Simulation summary

[r²SCAN+rVV10] HgI2Cl8 (C2/c): first-neighbor distance r(I–Cl) = 2.38 Å, first-neighbor distance r(Hg–Cl) = 2.44 Å
[r²SCAN+rVV10] cubic perovskite CsCdBr3 (Pm-3m): band-gap shift per unit pressure = 40.5 meV/GPa, calculated volumetric deformation potential of the energy gap = -1.30 eV, calculated aV (lowest direct gap) = -3.43 eV, bulk modulus −V(∂P/∂V) = 32.0 GPa
[DFT (r2SCAN)] Tm-Ni-Al compound Tm3Ni6Al2 (Im-3m): average Bader volume per Tm atom = 17.0 Å3, average Bader volume per Ni atom = 16.2 Å3, average Bader volume per Al atom = 10.5 Å3
[DFT (r2SCAN)] Ba-Ca-Mg compound BaCa4Mg2 (Cmmm): electronic density of states at the Fermi level N(EF) = 1.11 per eV per atom
[hybrid DFT (HSE06)] CsLi2SbS4 (I-42m): calculated bandgap = 3.28 eV
[r²SCAN+rVV10] KTlCu2Cl4 (potassium thallium copper chloride) (I222): energy above the ground-state hull = 37 meV atom⁻¹, cohesive energy of the solid = 3.27 eV atom⁻¹, theoretical density = 4.19 g/cc, formation energy with SOC = -1.144 eV atom⁻¹
[r²SCAN+rVV10] Ba-Zn compound Ba4Zn3 (I4/mmm): Bader partial charge averaged over Ba sites = 0.79 e, Bader partial charge averaged over Zn sites = -1.05 e
[DFT (r2SCAN)] Sr2MnO3S (P4/nmm): size of the S NMR quadrupolar coupling CQ = 15.1 MHz, position of the highest-frequency peak in the sulfur NQR spectrum = 7.56 MHz
[r²SCAN+rVV10] Eu4As2O (I4/mmm): product of resistivity and electron mean free path along the least favourable axis = 407 ×10⁻¹⁶ Ω m², transport spin polarisation = 96 %
[DFT (r2SCAN)] Mg2Pb (Pnma): C_abs/V of a small sphere in water (400–700 nm) = 7.9 μm²/μm³, C_abs/V of a small sphere in water (700–1350 nm) = 2.4 μm²/μm³
[r²SCAN+U] RbNi4(PO4)3 (Pnnm): magnetic moment per atom = 0.20 Bohr magnetons per atom
[DFT (r2SCAN)] La6Ga2Si (Immm): lanthanum 5d occupation number per atom = 2.1, band center ε_5d − EF of occupied La states = -1.23 eV, lanthanum 4f occupation number per atom = 0.1, band center ε_4f − EF of occupied La states = -0.82 eV, gallium 4s occupation number per atom = 1.1, band center ε_4s − EF of occupied Ga states = -5.73 eV
[DFT (r2SCAN)] Pd-Pt-Ag compound Pd4Pt4Ag (I4/mmm): product of resistivity and electron mean free path along the least favourable axis = 7.16 ×10⁻¹⁶ Ω m²
[DFT (r2SCAN)] In4Sn3O12 (indium tin oxide) (P-1): C11 = 272 GPa, C12 = 154 GPa, C13 = 144 GPa, C22 = 248 GPa, C23 = 134 GPa, C33 = 255 GPa
[DFT (r2SCAN)] Fe-Pt-Ga compound Fe2PtGa (F-43m) (remark: metallic, and in good metals electrons carry most of the heat): Pugh's ductility index (B/G) = 3.18, speed of sound (longitudinal) = 4.71 km s⁻¹, transverse wave speed cT = 2.22 km s⁻¹, mean sound speed = 2.49 km s⁻¹, Debye temperature TD = 314 K, minimum phonon thermal conductivity = 0.91 W/(m K)
[r²SCAN+rVV10] Tl2LaNpSe4 (thallium lanthanum neptunium selenide) (P2/m): average volume per atom = 30.9 Å³/atom
[DFT (r2SCAN)] Fe-Ni-Rh compound Fe2Ni8Rh (C2/m): Bader partial charge averaged over Fe sites = 0.55 e, Bader partial charge averaged over Ni sites = -0.07 e, Bader partial charge averaged over Rh sites = -0.51 e
[hybrid DFT (HSE06)] PdGa2Br4Cl4 (C2/m): calculated bandgap = 2.89 eV
[DFT (r2SCAN)] Hf-Cu-Zn compound HfCu2Zn3 (P6/mmm): unscreened free-electron (Drude) plasma energy = 4.86 eV, lowest principal unscreened plasma frequency = 4.31 eV, ħω of the lowest plasmon = 12.93 eV, plasmonic figure of merit −ε′/ε″ at 633 nm = 0.42, αs (opaque sample) = 38 %, T_vis of a 10 nm film = 30 %
[DFT (r2SCAN)] Y-Ag-Al compound Y2Ag4Al3 (Fmmm): yttrium 4d occupation number per atom = 2.2, band center ε_4d − EF of occupied Y states = -2.18 eV, silver 4d occupation number per atom = 9.7, band center ε_4d − EF of occupied Ag states = -5.31 eV, aluminum 3p occupation number per atom = 2.5, band center ε_3p − EF of occupied Al states = -3.50 eV
[DFT (r2SCAN)] La-In-Al compound La5InAl2 (I4/mcm): dNN(Al–Al) = 2.74 Å, first-neighbor distance r(La–Al) = 3.28 Å, first-neighbor distance r(La–In) = 3.45 Å
[DFT (r2SCAN)] CsCl-type IrAl: bulk modulus K = 252 GPa
[r²SCAN+U] Sr3CaV4O12 (strontium calcium vanadium oxide) (P2/m): electron effective mass along an axis tilted 31 degrees from [101] = 0.47 m0, electron effective mass along an axis tilted 6 degrees from [10−1] = 0.50 m0
[DFT (r2SCAN)] NiIrSb (nickel iridium antimonide) (P4/nmm): intensity reflection coefficient at 450 nm = 47 %, intensity reflection coefficient at 550 nm = 50 %, intensity reflection coefficient at 633 nm = 54 %, intensity reflection coefficient at 650 nm = 54 %
[r²SCAN+U] CaMg30TiO32 (calcium magnesium titanium oxide) (P4/mmm): titanium 3d occupation number per atom = 2.7, DOS-weighted average of E − E_VBM over occupied Ti 3d states = -1.80 eV, oxygen 2p occupation number per atom = 5.5, DOS-weighted average of E − E_VBM over occupied O 2p states = -5.78 eV
[r²SCAN+rVV10] BiSc5Te4 (bismuth scandium telluride) (Immm): real part of the dielectric function at 633 nm = 3.3, imaginary relative permittivity (2nk) at 633 nm = 5.9
[DFT (r2SCAN)] Ca2GaGe3 (calcium gallium germanide) (Cm): N_3d(EF) of Ca in states/(eV·Ca atom) = 0.31, N_4s(EF) of Ga in states/(eV·Ga atom) = 0.079, N_4p(EF) of Ga in states/(eV·Ga atom) = 0.25, N_4s(EF) of Ge in states/(eV·Ge atom) = 0.054, N_4p(EF) of Ge in states/(eV·Ge atom) = 0.25
[r²SCAN shifted to the HSE06 gap] Ruddlesden-Popper Ba2ZrO4 (I4/mmm): long-wavelength index of refraction = 1.98, high-frequency relative permittivity = 3.91, refractive index at 589 nm = 2.02, birefringence Δn at long wavelengths = 0.047, optical anisotropy Δn (589 nm) = 0.051, Abbe's number = 36
[DFT (r2SCAN)] HfZrRh2Sb2 (hafnium zirconium rhodium antimonide) (R3m): band-gap shift per unit pressure = 9.6 meV/GPa, calculated volumetric deformation potential of the energy gap = -1.46 eV, calculated aV (lowest direct gap) = -0.94 eV, bulk modulus −V(∂P/∂V) = 151 GPa
[DFT (r2SCAN)] Cd2TeO5 (C2/c): oxygen 2p occupation number per atom = 5.1, DOS-weighted average of E − E_VBM over occupied O 2p states = -2.57 eV
[DFT (r2SCAN)] Sr2Ti6O11N2 (Cm): E(VB) − E(VB−1) = 0.36 eV
[DFT (r2SCAN)] LaMn4Sb12 (Im-3): formation energy per atom = -0.21 eV atom⁻¹